Mo1 Ni2 (P63/mmc, No. 194) by PBE → ΔE_f 0.0 eV per atom
ZrSnS2Se2, sheet, +2% biaxial strain in its plane by PET-MAD-S 1.6 (machine-learned potential) → total energy per atom referenced to zero strain 8.244 meV/atom, mean normal membrane stress (tension positive) 1.555 N/m
Mg1 O6 Si2 Zn1 (Cm, No. 8) by revPBE (remark: doubtful: it includes the strain energy of another functional's geometry) → ΔE_f -2.2 eV per atom
Cl3 Cs2 Ge2 I3 (P-4m2, No. 115) by PBE → lowest zone-center optical phonon frequency (negative if imaginary) -178.9 cm⁻¹
Ge1 Ir1 Pd1 Si1 (Pmn21, No. 31) by r2SCAN (remark: doubtful: it includes the strain energy of another functional's geometry) → ΔE_f -0.5 eV per atom
Cu1 O2 Sn1 (P4mm, No. 99) by r2SCAN+D3(BJ) → atomic volume 16 Å³ per atom
1T-chromium diselenide by PBE → D(E) averaged from about 0.2 eV below to about 0.2 eV above E_F 0.599 states/eV per atom, mean magnitude of the group velocity on the Fermi surface 3.694 10⁵ m/s, spin polarization around the Fermi energy 65.77 %, largest single-site spin moment (m_max) 2.445 μB
Co1 Ir2 Si6 (P-3m1, No. 164) by PBEsol → mass per unit volume 7.867 g/cm³, mean nearest-neighbour distance 2.363 angstrom, cell parameter a 3.919 angstrom, unit cell dimension c 9.708 angstrom, mean Ir-site bond distance (CN = 8) 2.447 angstrom
C1 Cr3 N4 Ta2 (P3m1, No. 156) by r2SCAN (remark: doubtful: it includes the strain energy of another functional's geometry) → ΔE_f -0.6 eV per atom
Al1 O6 Sr2 V1 (P4/mmm, No. 123) by PET-MAD-S 1.6 (machine-learned potential) → bulk modulus K 180 GPa
Re1 S4 W1, ultrathin sheet, +2% uniaxial strain in its plane, at right angles to a shortest lattice vector, other dimensions held by LDA → mean nearest-neighbour distance 2.369 angstrom, distance between the outermost atomic planes 3.257 angstrom, shortest S–neighbor distance in the first coordination shell 2.356 angstrom, distance from sulfur to the furthest atom in its first coordination sphere 2.440 angstrom
Zr3SiGe2O12 (P2) by PBE → atomic volume 20 Å³ per atom
InBNP (R3m) by SevenNet-l3i5+D3(BJ) (machine-learned potential) → Voigt–Reuss–Hill shear modulus 36.12 GPa, Hill-averaged Young's modulus 100.3 GPa, C11 233.0 GPa, C12 143.6 GPa, C13 86.87 GPa, C33 251.6 GPa
Co1 In14 Ni6 Zr9 (Fm-3m, No. 225) by PBE → ΔE_f -0.3 eV per atom
Mo1 O8 Si3 (P-4m2, No. 115), at 12 GPa by PBE → cell parameter a 3.539 angstrom, unit cell dimension c 8.969 angstrom, mass per unit volume 4.556 g/cm³, mean nearest-neighbour distance 1.768 angstrom, mean Mo-site bond distance (CN = 4) 1.898 angstrom
ScNbSn4 (F222), +2% biaxial strain in the (010) plane by revPBE → atomic volume 24 Å³ per atom